Computed values

NbPd<sub>14</sub>Ag [P4/mmm] | PBEsol | density of states within about 0.4 eV of the Fermi energy 1.115 states/eV per atom
Sr<sub>2</sub>Ru<sub>3</sub>O<sub>8</sub> [C2/m] | HSE06 | density of states within about 0.4 eV of the Fermi energy 0.015 states/eV per atom | highest spin magnetic moment among all atomic sites 1.394 Bohr magnetons